First-principles data

| Crystal | Symmetry | Method | Remark | Ba2SnBiO6–Sr2SnBiO6 mixing energy (Fm-3m endmembers as reference) [meV per atom] |
|---|---|---|---|---|
| BaSrSnBiO6 | F-43m | LDA | doubtful: it includes the strain energy of another functional's geometry | 2.005 |